With r2SCAN+U, we obtain for AcCoO3 (Ibam, #72) a largest atom-resolved magnetic moment of 2.88 μ_B, a magnetization of 0.00 T and an energy change from FM to the most stable non-FM ordering of -1.3 meV per magnetic atom.

Calculations on CoMnO3(OH) (Pmn21) with r²SCAN yield a largest atom-resolved magnetic moment of 2.41 μ_B, a magnetization of 0.00 T and an energy change from FM to the most stable non-FM ordering of -37 meV per magnetic atom.

With r2SCAN+U, we obtain for rhombohedral BiFeO3 (R3c) a largest atom-resolved magnetic moment of 3.90 μ_B, a magnetization of 0.00 T and an energy change from FM to the most stable non-FM ordering of -210 meV per magnetic atom. In the lab, BiFeO3 (R3c) shows an ordered moment of 3.75 μB (R3c, for Fe). In the lab, BiFeO3 (R3c) shows a saturation magnetisation of 0.0146 T (nanostructure, 300 K, weak ferromagnetism, nanocrystalline film, from hysteresis loop).

With r2SCAN+rVV10, we obtain for GaReI6 (P-1, #2) a largest atom-resolved magnetic moment of 0.50 μ_B, a magnetization of 0.00 T and an energy change from FM to the most stable non-FM ordering of -56 meV per magnetic atom.